compound  space group  case  method  remark  vacuum work function [eV]  experimental value
Hf₂CN(10-10) surface  P-3m1  thickness t = 8.2 Å  LDA  -  3.04  -
CaCoNiAs₂(1 0 0) surface  I-4m2  thickness t = 6.0 Å  GGA-PBEsol  -  4.04  -
ZrTiGe₂Si₂(1 0 0) surface  C2  thickness t = 4.4 Å  GGA-PBEsol  -  4.17  -
ordered In₀.₅Ga₀.₅N(10-10) surface  R-3m  thickness t = 4.6 Å  GGA-PBE  -  4.92  -
ScInN2  -  (110) film, about 9 Å thick ({100} on the underlying cubic axes), with Y for the outermost Sc  GGA-PBE  -  3.26  -
ordered NiGe₀.₅Si₀.₅(1 0 0) surface  Pmn2₁  thickness t = 5.1 Å  GGA-PBEsol  -  4.63  -
Hf₄CN(1 0 0) surface  Cmmm  thickness t = 7.5 Å  GGA-PBEsol  -  3.68  -
CsCl-type cobalt aluminide(1 1 0) surface  -  thickness t = 7.9 Å  LDA  -  5.12  -
antimony(III) telluride (Sb₂Te₃)  Immm  (1 0 0) surface plane, thickness t = 6.5 Å  GGA-PBEsol  -  4.72  Sb2Te3 (R-3m): work function 4.45 eV
ordered Hf₀.₅Ti₀.₅Si(0 1 0) surface  Pmc2₁  thickness t = 10.3 Å  RPBE  -  3.53  -
Ni3Sn-type Mg₀.₇₅Cd₀.₂₅(0001) surface  -  thickness t = 7.7 Å  RPBE  -  3.24  -
SrCaNi₄As₄(0 1 0) surface  C2/m  thickness t = 8.2 Å  GGA-PBEsol  -  4.02  -
TaWTe₄  Cm  2D sheet, 1 ML  PBE+D3(BJ)  -  4.86  -
MoRu3  P63/mmc  (0001) surface, 6.5 Å film  r²SCAN  -  4.83  -
delta′-NbN  P63/mmc  (10-10) surface, 5.1 Å film  GGA-PBE  -  3.39  NbN (phase not stated): work function 3.92 eV
niobium iron antimonide (NbFeSb)  F-43m  (1 1 0) surface plane, thickness t = 8.4 Å  r²SCAN  doubtful  4.15  -